DFT results

compound	symmetry	case	theory	remark	result
Cd11Hg5P32	P1	-	r²SCAN+rVV10	-	bulk elastic modulus 63 GPa
C8Sc4W2Zr5	C2/m	-	DFT (r2SCAN)	the magnetic order is undecided	magnetization M 0.05 Bohr magnetons per atom
GaMgNi	P4/nmm	-	DFT (PBEsol)	-	atomic volume 15.7 Å3/atom
InNa2ScSe4	P2/m	-	DFT (r2SCAN)	-	magnetization M 0.00 Bohr magnetons per atom
CuAl2-type FeSn2	-	(101)-oriented surface	DFT (r2SCAN)	-	E_surf 0.75 J/m^2
Ag8Ga7MnO8S8	P1	-	DFT (r2SCAN)	the magnetic order is undecided	magnetization M 0.12 Bohr magnetons per atom
CsLiNaSb	Pmn2_1	-	r²SCAN+rVV10	-	shear modulus 8 GPa; Young's modulus 21 GPa
AsInMgTe	P3m1	temperature: 300, doping: 19	r²SCAN's bands with HSE06's correction to the gap (with spin-orbit coupling)	-	calculated bandgap including spin-orbit coupling (negative if the bands overlap) 0.79 eV
chalcopyrite AlCuTe2	-	-	derived from a search for surface states (r²SCAN+rVV10)	may differ on a face or cut of like energy	semilocal E_g(surface)/E_g(bulk) 62 %
NiP	Pbca	compare: mixture	RPBE	-	GGA-RPBE energy gap 0.00 eV
Cd3Ga2O12Te2	I4_1/acd	(110)-oriented surface	DFT (r2SCAN)	perhaps lowered by a distortion	E_surf 0.89 J/m^2
As2InW17	I4mm	-	DFT (r2SCAN)	-	density ρ 16.61 g/cm³; E_compound − E_competing phases 75 meV/atom; cohesive energy 7.15 eV atom⁻¹; D(E_F) 0.45 per eV per atom
BiTe2	P-3m1	-	rev-vdW-DF2	-	density ρ 7.63 g/cm³; E_compound − E_competing phases 91 meV/atom; D(E_F) 0.72 per eV per atom
Ta2C	P63/mmc	(20-23) surface	DFT (r2SCAN)	-	E_surf 2.83 J/m^2
Ba2O5Sc2	P4/mmm	-	DFT (r2SCAN)	-	density ρ 5.23 g/cm³; E_compound − E_competing phases 48 meV/atom; cohesive energy 6.32 eV atom⁻¹
Pd5Te	C2/m	-	DFT (r2SCAN)	-	density ρ 11.25 g/cm³; E_compound − E_competing phases -16 meV/atom; cohesive energy 4.00 eV atom⁻¹; D(E_F) 0.52 per eV per atom